## amorphous Hf76Y18Si6 oxide
r2SCAN+rVV10 results
remark: a learned potential made the glass
mass per unit volume: 8.423 g cm⁻³
E: 144.828 GPa
average coordination number of the cations: 6.299
average bond length d_avg: 2.126 Å
per-atom formation energy: -3.721 eV per atom

## amorphous Fe84B16
r²SCAN results
remark: a learned potential made the glass
volumetric mass density: 7.41 g cm⁻³

## amorphous Si57Mg43 oxide
r2SCAN+rVV10 results
remark: a learned potential made the glass
volumetric mass density: 2.67 g cm⁻³

## amorphous Ge38S36Te26
r2SCAN+rVV10 results
remark: a learned potential made the glass
mass per unit volume: 4.157 g cm⁻³
E: 24.229 GPa
average number of nearest neighbors per atom: 2.763
average bond length d_avg: 2.431 Å
per-atom formation energy: -0.128 eV per atom

## amorphous Fe56Co20B16Ta8
r²SCAN results
remark: a learned potential made the glass
volumetric mass density: 8.84 g cm⁻³

## amorphous Si63B22Zn15 oxide
r2SCAN+rVV10 results
remark: a learned potential made the glass
volumetric mass density: 2.52 g cm⁻³

## amorphous SnO2-In2O3 (30.7 mol% In2O3, balance SnO2)
r2SCAN+rVV10 results
remark: a learned potential made the glass
mass per unit volume: 6.723 g cm⁻³
E: 125.377 GPa
average coordination number of the cations: 5.866
average bond length d_avg: 2.112 Å
per-atom formation energy: -1.778 eV per atom

## amorphous S56.9Se22.1Ge21
a learned potential results
density (d): 2.728 g cm⁻³
total atomic number density: 32.241 atoms/nm³
average number of nearest neighbors per atom: 2.427

## amorphous Ge21As20S59
r2SCAN+rVV10 results
remark: a learned potential made the glass
volumetric mass density: 3.01 g cm⁻³

## amorphous SnO2-ZnO-HfO2 (molar ratio 66:27:7)
r2SCAN+rVV10 results
remark: a learned potential made the glass
volumetric mass density: 6.63 g cm⁻³

## amorphous La2O3-SiO2-TiO2 (molar ratio 32.5:59.6:7.9)
a learned potential results
density (d): 4.567 g cm⁻³
total atomic number density: 67.855 atoms/nm³
average coordination number of the cations: 5.720

## amorphous Si60La24Al16 oxynitride with 59% N
r2SCAN+rVV10 results
remark: a learned potential made the glass
volumetric mass density: 4.06 g cm⁻³

## amorphous Fe64B25Ge11
r²SCAN results
remark: a learned potential made the glass
mass per unit volume: 7.287 g cm⁻³
average number of nearest neighbors per atom: 11.675
average bond length d_avg: 2.446 Å
per-atom formation energy: 0.011 eV per atom

## amorphous HfO2-La2O3 (molar ratio 95.8:4.2)
r2SCAN+rVV10 results
remark: a learned potential made the glass
mass per unit volume: 9.317 g cm⁻³
E: 151.402 GPa
average coordination number of the cations: 6.668
average bond length d_avg: 2.151 Å
per-atom formation energy: -3.743 eV per atom

## amorphous Si0.95B0.05O0.28N1.13
r2SCAN+rVV10 results
remark: a learned potential made the glass
mass per unit volume: 2.941 g cm⁻³
E: 223.947 GPa
average coordination number of the cations: 3.968
average bond length d_avg: 1.714 Å
per-atom formation energy: -1.365 eV per atom

## amorphous B2O3-Al2O3-SiO2 (molar ratio 39.2:27.5:33.3)
r2SCAN+rVV10 results
remark: a learned potential made the glass
volumetric mass density: 2.27 g cm⁻³